Simulation summary

At the LC-ωPBE-D3(BJ)/SMD//B3LYP-D4 level, the hydrolytic cleavage of the Si–N bond of Si(NH<sub>2</sub>)<sub>2</sub>-NH in the cyclic silicon nitride cluster Si(NH<sub>2</sub>)<sub>2</sub>NH(SiH<sub>2</sub>NH)<sub>3</sub> by aqueous acid (H<sub>3</sub>O⁺) (microsolvated by 3 extra waters, 1 mol/L etchant, associative route, not the most favorable path found) (remark: this method missed its lab check; ωB97M-V's Si-N barriers are far below those from measured etch rates) shows a largest free energy barrier at 25 °C measured from the reactants or any preceding minimum of 63.5 kJ/mol.

According to LC-ωPBE-D3(BJ)/SMD//B3LYP-D4, H<sub>3</sub>O⁺-assisted cleavage of the Sc–N bond by HF in water for the Sc(OH)<sub>2</sub>(H<sub>2</sub>O)-NHSc(OH)<sub>2</sub>(H<sub>2</sub>O) cluster model of ScN (1 M pre-complexed etchant, +3 explicit H2O, new metal-ligand bond forms first) (remark: this method missed its lab check; the metal has fewer neighbors than in many solids, so may react far more easily than its film; the metal may hold too few waters; ωB97M-V's barriers on metals are below measured ones; forms with a further bridge, which can be much lower, were left out) has a largest free energy barrier at 25 °C measured from the reactants or any preceding minimum of 48.6 kJ/mol and a decadic logarithm of the Eyring–Polanyi rate per bond in s⁻¹ at 25 °C with the pre-formed etchant complex at 1 mol dm⁻³ of 4.3.

According to r2SCAN-D4/SMD//B3LYP-D4, the aqueous cleavage of the Si-O bond of Si(OH)F2-OSiH3 (a cluster model of SiO2) by acid hydrolysis with H3O⁺ (1 further explicit water, etchant at 1 mol/L, an alternative to the lowest path found, associative path) (remark: this method missed its lab check; with so few waters the barrier may be far off) has a largest free energy barrier at 25 °C measured from the reactants or any preceding minimum of 106.0 kJ/mol.

According to r2SCAN-D4/SMD//B3LYP-D4, aqueous Zr-O scission with H<sub>3</sub>PO<sub>4</sub> as the etching species (ZrF<sub>3</sub>-OZr(OH)<sub>3</sub> cluster for ZrO<sub>2</sub>) (3 additional explicit water molecules, 1 M etchant, pathway in which the metal first binds the incoming group) (remark: this method missed its lab check; the metal has fewer neighbors than in many solids, so may react far more easily than its film; the metal may hold too few waters; ωB97M-V's barriers on metals are below measured ones; forms with a further bridge, which can be much lower, were left out) has a largest free energy barrier at 25 °C measured from the reactants or any preceding minimum of 44.9 kJ/mol and a log₁₀(k<sub>TST</sub>/s⁻¹) per bond (25 °C, [etchant] = 1 M) of 4.9.

At the LC-ωPBE-D3(BJ)/SMD//B3LYP-D4 level, H<sub>2</sub>PO<sub>4</sub>⁻-mediated Si–N bond breaking in the Si(NH<sub>2</sub>)F<sub>2</sub>-N(SiH<sub>3</sub>)<sub>2</sub> cluster model of silicon nitride in water (3 added explicit waters, c(etchant) = 1 mol/L, along the associative path) (remark: this method missed its lab check; rough, as its top isn't a saddle; ωB97M-V's Si-N barriers are far below those from measured etch rates) shows a largest free energy barrier at 25 °C measured from the reactants or any preceding minimum of 31.7 kJ/mol and a log₁₀(k<sub>TST</sub>/s⁻¹) per bond (25 °C, [etchant] = 1 M) of 7.2.

According to ωB97M-V/C-PCM//B3LYP-D4, aqueous Y-O scission with HF as the etching species (YCl<sub>2</sub>(H<sub>2</sub>O)-OY(OH)<sub>2</sub>(H<sub>2</sub>O) cluster for Y<sub>2</sub>O<sub>3</sub>) (3 additional explicit water molecules, 1 M etchant, pathway in which the metal first binds the incoming group) (remark: this method missed its lab check; another path, with a much lower barrier, may be taken instead; the metal has fewer neighbors than in many solids, so may react far more easily than its film; the metal may hold too few waters; ωB97M-V's barriers on metals are below measured ones; forms with a further bridge, which can be much lower, were left out) has a largest free energy barrier at 25 °C measured from the reactants or any preceding minimum of 60.9 kJ/mol and a log₁₀(k<sub>TST</sub>/s⁻¹) per bond (25 °C, [etchant] = 1 M) of 2.1.

At the r2SCAN-D4/SMD//B3LYP-D4 level, the wet-etch step in which aqueous HF<sub>2</sub>⁻ breaks the Ta-O bond of the Ta<sub>2</sub>O<sub>5</sub> cluster model TaO(OH)<sub>2</sub>-OTaO(OH)<sub>2</sub> (alternative path (not the lowest found) with the incoming ligand adding to the metal first, 3 extra explicit waters, 1 M etchant) (remark: this method missed its lab check; the metal has fewer neighbors than in many solids, so may react far more easily than its film; the metal may hold too few waters; ωB97M-V's barriers on metals are below measured ones; forms with a further bridge, which can be much lower, were left out) shows a largest free energy barrier at 25 °C measured from the reactants or any preceding minimum of 60.8 kJ/mol.

At the ωB97M-V/SMD//B3LYP-D4 level, the oxidative attack of H<sub>2</sub>O<sub>2</sub> on the Si–Si bond of SiH(SiH<sub>3</sub>)<sub>2</sub>–SiH<sub>3</sub> (a cluster representing silicon) in water (multistep oxidation in 1 M etchant with 6 extra explicit solvent waters) (remark: this method missed its lab check) shows a largest free energy barrier at 25 °C measured from the reactants or any preceding minimum of 122.7 kJ/mol, a log₁₀(k<sub>TST</sub>/s⁻¹) per bond (25 °C, [etchant] = 1 M) of -8.7 and a log_10 of the per-bond second-order Eyring rate constant (M⁻¹ s⁻¹) at 25 °C in the dilute limit of -8.7.